Q: What does DFT (r2SCAN) give for Rb3AuSeS (R3c)?
A: The volume is 37.5 Å³ per atom.

Q: What does DFT (r2SCAN) give for BaAg2GaGe (I4mm, no. 107)?
A: The elastic constant C33 is 89.36 GPa, the elastic constant C44 is 34.55 GPa, the Poisson's ratio (Hill average) is 0.294, the longitudinal speed of sound in a polycrystal is 3.724 km/s, the transverse speed of sound in a polycrystal is 2.010 km/s and the elastic Debye temperature is 234.3 K.

Q: What does hybrid DFT (HSE06) give for Ag2InGaSe2Te2 (C2, no. 5)?
A: The lowest optical phonon at the zone centre (negative if imaginary) is 27.35 cm⁻¹.

Q: What does DFT-PBEsol give for CdAl4P4S (R3m)?
A: The elastic Debye temperature is 435.1 K.

Q: What does DFT (r2SCAN) give for V2Rh3 (Immm, no. 71) (4 GPa)?
A: The lattice constant a is 2.713 Å, the lattice constant b is 3.545 Å, the lattice constant c is 13.86 Å, the density is 10.23 g/cm³, the mean distance to the nearest neighbour is 2.569 Å and the shortest distance from V to its first shell of neighbours is 2.545 Å.

Task: estimate the DFT-PBEsol result for MgHgZn2S4 (R3m) (-1.2% biaxial strain in the (0001) plane) (remark: without LO-TO splitting).
Answer: highest zone-center phonon 383 cm⁻¹

Task: estimate the OFR2 result for MgGa2Ge (P4/mmm) (remark: doubtful: it relaxed to a cell whose proportions differ from the given one's by over 8%).
Answer: density of states within about 0.2 eV of the Fermi level 0.408 states/eV per atom and mean Fermi velocity 10.01 10⁵ m/s

Q: What does DFT (r2SCAN) give for ScZn2SbSO5 (P1, no. 1)?
A: The formation energy is -1.90 eV per atom.

Q: What does DFT (r2SCAN) give for KAu2PSe4 (I222, no. 23) (1.5 GPa)?
A: The computed smallest direct gap is 0.879 eV.

Q: What does vdW-DF give for Mg3SnTe4 (P4/mmm, no. 123)?
A: The volume is 30.3 Å³ per atom.

Task: estimate the DFT-PBEsol result for Mg4Se3Te (Cm).
Answer: formation energy -1.11 eV per atom

Q: What does MS-PBEl give for TaVGa2 (Amm2, no. 38) (under biaxial strain of +0.8% in the (001) plane)?
A: The computed band gap is 0.00 eV.